DFT results

Crystal	Space group	Case	Method	Result
tetragonal Heusler FeRh2Sb	-	-	HSE12s	near-Fermi-level density of states (DOS, window half-width ≈ 0.2 eV) 0.231 states/eV per atom; DOS spin polarization near EF 7.62 %; maximum spin magnetic moment on a single atom 3.526 Bohr magnetons
Al-Ru compound Al2Ru	P4/mmm	-	DFT-PBEsol	near-Fermi-level density of states (DOS, window half-width ≈ 0.2 eV) 0.190 states/eV per atom; isotropic shear modulus μ (Hill approximation) 101.8 GPa; isotropic Young's modulus in the Voigt–Reuss–Hill (VRH) scheme 254.0 GPa; Poisson's ratio (Voigt–Reuss–Hill average) 0.248; longitudinal sound speed in the polycrystalline material 6.992 km s⁻¹; shear sound speed (polycrystalline) 4.050 km s⁻¹
TaAl	Cmcm	-	DFT (LDA)	near-Fermi-level density of states (DOS, window half-width ≈ 0.2 eV) 0.468 states/eV per atom; mean carrier speed at the Fermi energy 5.088 10⁵ m/s
AgLaCoAl2	P4/mmm	on the lattice of MgLaCoAl2	DFT-PBEsol	near-Fermi-level density of states (DOS, window half-width ≈ 0.2 eV) 0.676 states/eV per atom; maximum spin magnetic moment on a single atom 0.000 Bohr magnetons
Ag-Ni-Ga compound AgNi2Ga	P4/mmm	-	HSEsol	near-Fermi-level density of states (DOS, window half-width ≈ 0.2 eV) 0.195 states/eV per atom
vanadium hafnium tantalum carbide VHfTaC3	Imm2	-	AM05	near-Fermi-level density of states (DOS, window half-width ≈ 0.2 eV) 0.379 states/eV per atom
TiAgAl2	Fm-3m	-	r²SCAN+D3(BJ)-ATM	near-Fermi-level density of states (DOS, window half-width ≈ 0.2 eV) 0.782 states/eV per atom; mean carrier speed at the Fermi energy 3.046 10⁵ m/s
Ti-Ni-Ga compound TiNiGa	P-62m	-1% (10-10) biaxial strain	r²SCAN+SOC	near-Fermi-level density of states (DOS, window half-width ≈ 0.2 eV) 0.589 states/eV per atom; strain energy Es 2.326 meV/atom; average in-plane stress (tensile positive) -2.891 GPa
Nb-Mo compound NbMo2	Cmcm	at 6 GPa	TM	near-Fermi-level density of states (DOS, window half-width ≈ 0.2 eV) 0.503 states/eV per atom
Sc-Cu-Au compound ScCu4Au	F-43m	-	DFT-PBEsol	near-Fermi-level density of states (DOS, window half-width ≈ 0.2 eV) 0.591 states/eV per atom; isotropic shear modulus μ (Hill approximation) 53.90 GPa; isotropic Young's modulus in the Voigt–Reuss–Hill (VRH) scheme 144.4 GPa; elastic stiffness c11 218.8 GPa; elastic stiffness c12 116.1 GPa; elastic stiffness c44 55.68 GPa
Y3Ag2Al	P-3m1	-	DFT-HSE06	near-Fermi-level density of states (DOS, window half-width ≈ 0.2 eV) 0.580 states/eV per atom
Ca-Ti-Pt-Al compound CaTiPt2Al	I-4m2	-	DFT-HSE06	near-Fermi-level density of states (DOS, window half-width ≈ 0.2 eV) 0.634 states/eV per atom